- p(2×2) asymmetric-dimer model of clean Ge(100), recoil ejection of Ge from the surface, kick along the outward normal to the Ge atom, which has 4 Ge-Ge bonds to the surface and lies 1.62 Å below the highest atom, 1.28 nm² cell at 0 K, one trajectory after a recoil of 9.06 eV: r2SCAN molecular dynamics normal translational energy E$_n$ of Ge at time 102.8 fs 2.09 eV, normal translational energy E$_n$ of Ge at time 125.41 fs 1.42 eV, normal translational energy E$_n$ of Ge at time 152.13 fs 0.91 eV, normal translational energy E$_n$ of Ge at time 189.4 fs 0.54 eV, normal translational energy E$_n$ of Ge at time 237.26 fs 0.33 eV